Simulation summary

Sn3TiS4Se4 (P2/m) by r2SCAN+D3(BJ) => formation enthalpy -0.70 eV per atom
C12H4I4O2S4 (P-1), at 4.5 GPa by r2SCAN+D4 => calculated bandgap 0.00 eV
Co3AgAl4 (P4/mmm), at p = 6 GPa by AM05 => cell volume per atom 12.0 Å³/atom
RbLiAuBr4 (Pmmm) by MS-PBEl (remark: doubtful: it includes the strain energy of another functional's geometry) => formation enthalpy -0.94 eV per atom